When a V5Cr4Zn(1 0 1) slab (P4/mmm) (11.4 Å slab) is calculated with HSE06 hybrid DFT, the theoretical electronic band gap is 0.00 eV.
We ran r2SCAN meta-GGA on a Ti2Pd2InBi(1 1 0) slab (I-42d) (4.4 Å slab) and found that its surface energy per unit area is 1.34 J m-2.
When Ca_Mg (site 2 of 2) in Mg3Sc9O2 (P-3m1) (1 out of 6) is calculated with HSE06 hybrid DFT, the density of states within about 0.4 eV of the Fermi energy is 0.717 states/eV per atom.
We ran GGA-PBEsol on Zr_Hf in a sheet of HfS2 (hafnium(IV) sulfide) (1 out of 16) and found that its VBM depth below vacuum is 6.30 eV.
We ran r2SCAN meta-GGA on v_Sn[0] in Zr4AuSnC2 (P-6m2) (simulation box of 32 atoms) and found that its average nearest-neighbor outward relaxation at the defect site is -0.011 Å and its displacement d_max of the most displaced host atom is 0.063 Å.
We ran PBEsol+DMFT on Sb_Mo in MoVS2Se2 (P-6m2) (1 out of 4) and found that its largest paramagnetic-state d-shell local moment at long times is 0.666 Bohr magnetons and its largest instantaneous d-shell moment m_inst is 1.892 Bohr magnetons.
When La2CuSi2 (C2/m) is calculated with HISS, the density of states within about 0.2 eV of the Fermi energy is 0.471 states/eV per atom.
We ran r2SCAN+SOC on v_S[0] (site 4 of 6) in PbCd5S6 (Pm) (relative to the pure elements, supercell of 24 atoms) (remark: doubtful: it includes the strain energy of another functional's geometry) and found that its formation enthalpy is 3.10 eV.
When BaMn2PAs (I4mm) is calculated with GGA-PBEsol, the lowest ω_opt(Γ) (< 0 if imaginary) is 100.6 cm^-1.
When Pd_Rh in Rh2CuSi (Fm-3m) (1 out of 16) is calculated with GGA-PBEsol, the substitutional energy is 0.11 eV.
We ran DFT-LDA on the (1 0 0) face of SrS3 (strontium trisulfide) (P-421m) (6.7 Å slab) and found that its VBM depth below vacuum is 5.53 eV.
When H_i[0] in Ba2Pt3PdZn4 (P-4m2) (simulation box of 30 atoms) is calculated with r2SCAN meta-GGA, the displacement d_max of the most displaced host atom is 0.110 Å.
When Cu3AgIn3Sn (Pmm2) is calculated with GGA-PBEsol (remark: doubtful), the density of states within about 0.4 eV of the Fermi energy is 0.287 states/eV per atom.
When TaNb5Ru6 (Immm) is calculated with r2SCAN meta-GGA, the density of states within about 0.4 eV of the Fermi energy is 0.665 states/eV per atom.
We ran GGA-PBEsol on a MgCdZn3Te5(0 1 0) slab (Cm) (6.6 Å slab) and found that its theoretical electronic band gap is 1.60 eV.
We ran GGA-PBEsol on La_Y in Y2ScAlO6 (P21/c) (1 out of 8) and found that its substitutional energy is 0.44 eV.
We ran r2SCAN meta-GGA on TiSiC2 (Pmc21) and found that its direction-averaged hole mass m_h (harmonic mean) is 0.535 m_e.
We ran GGA-PBEsol on v_Np[0] in NpAsSe (P4/nmm) (relative to the pure elements, supercell of 24 atoms) (remark: doubtful) and found that its formation enthalpy is 2.70 eV.
We ran GGA-PBEsol on the (1 0 0) face of In2S3 (indium sulphide) (Imm2) (11.8 Å slab) and found that its CBM depth below vacuum is 4.70 eV.
When a SrZn3(11-20) slab (R-3m) (4.3 Å slab) is calculated with GGA-PBEsol, the work function φ is 3.55 eV.
When TaMo2Si6 (C2/m) is calculated with BEEF-vdW, the theoretical electronic band gap is 0.00 eV.
We ran GGA-PBEsol on v_Sc[0] (site 3 of 3) in Sc5Ru4Ga (P4/mmm) (relative to the pure elements, supercell of 40 atoms) and found that its formation enthalpy is 3.43 eV.
We ran r2SCAN meta-GGA on HfRhGe (P31m) and found that its density of states within about 0.4 eV of the Fermi energy is 0.529 states/eV per atom.
We ran r2SCAN+SOC on Li_Nb in Heusler NbRu2Al (1 out of 8) and found that its substitutional energy is 2.75 eV.
When a (110) slab of Hf3Nb2C3N2 (about 9 Å thick, orientation given in the ordered crystal's axes, with silicon in place of the outermost carbon) is calculated with GGA-PBEsol, the density of states within about 0.2 eV of the Fermi energy is 0.423 states/eV per atom.
When v_Se[0] (site 2 of 3) in Cd2HgSe3 (P21) (relative to the pure elements, supercell of 24 atoms) is calculated with HSE06 hybrid DFT (remark: doubtful: it includes the strain energy of another functional's geometry), the formation enthalpy is 1.97 eV.
We ran HSE06 hybrid DFT on Y2Ni3TiGe4 (P-4m2) and found that its density of states within about 0.4 eV of the Fermi energy is 0.326 states/eV per atom.
We ran PET-OMAD-S (machine-learned potential) on Ga3Al5PAs7 (Pm) and found that its Voigt–Reuss–Hill shear modulus is 37.20 GPa, its Hill Young's modulus E_H is 94.33 GPa, its Poisson's ratio (Voigt–Reuss–Hill average) is 0.268 and its Vickers hardness H_V from an empirical formula is 5.618 GPa.
When a Sr2Pd(0 0 1) slab (Pnma) (19.3 Å slab) is calculated with GGA-PBEsol, the density of states within about 0.4 eV of the Fermi energy is 0.549 states/eV per atom.
We ran r2SCAN+rVV10 on a CrIr(1 0 0) slab (Cmmm) (8.6 Å slab) (remark: doubtful: the run may have ended in a false, metastable or unconverged electronic or spin state) and found that its surface energy per unit area is 3.22 J m-2.
We ran HSE06 hybrid DFT on TaRh2 (I41/amd) (remark: doubtful: it includes the strain energy of another functional's geometry) and found that its formation energy is -0.79 eV per atom.
We ran DFT-LDA on a ThCr2Si2-type LaCo2P2(1 0 1) slab (7.1 Å slab) (remark: doubtful: it includes the strain energy of another functional's geometry) and found that its surface energy per unit area is 1.59 J m-2.